When the reaction O-H* + HfCp(NMe2)3 → O-Hf(C5H5)(NMe2)2* + HNMe2 (HfCp(NMe2)3 = (cyclopentadienyl)tris(dimethylamido)hafnium) on β-phase Si3N4(0001) covered by 6.0 OH and 6.0 NH per nm² (1.50 nm² cell, gas at 10 Pa) is calculated with transition-state theory on optB88-vdW//r²SCAN+rVV10 (remark: r2SCAN+rVV10 missed its lab check on sticking probabilities; an upper limit; no saddle was found; the slab has a lower form), the log10 of the reaction probability per collision (250 °C) is 0.0.

When a Ni_{Hf} center in m-HfO2 is calculated with HSE06 (remark: this method missed its lab check on levels), the zero phonon line (electron capture at charge -1) is 4.27 eV, the relaxation energy (electron capture at charge -1) is 1.21 eV, the mean phonon energy (electron capture at charge -1) is 72 meV, the lower bound on the Huang Rhys factor (electron capture at charge -1) is 16.7, the classical barrier to nonradiative capture (electron capture at charge -1) is 1.94 eV and the emission peak if radiative (electron capture at charge -1) is 3.06 eV.

When tetrakis(dimethylamido)hafnium adsorbed on a full inhibitor layer of hexafluoroacetylacetone (enol) (bound by Hhfac → C5HO2F6* + ½ H2; 2.5 per nm²), less one molecule per cell, on bare Ru(0001) slab (1.57 nm² cell) is calculated with transition-state theory on optB88-vdW//r²SCAN+rVV10 (remark: not checked against measurements; with estimated vibrations), the Arrhenius activation energy of molecular desorption (250 °C) is 1.79 eV, the log10 of the rate constant of molecular desorption in s⁻¹ (150 °C) is 2.2, the log10 of the rate constant of molecular desorption in s⁻¹ (250 °C) is 6.3 and the log10 of the rate constant of molecular desorption in s⁻¹ (350 °C) is 9.1.

When the O-transfer step from adsorbed CCHCHC(C)O to the Rh(211) surface, CCHCHC(C)O* → CCHCHCC* + O* is calculated with rev-vdW-DF2 (remark: not checked against measurements), the reaction energy (each species adsorbed separately) is 0.11 eV.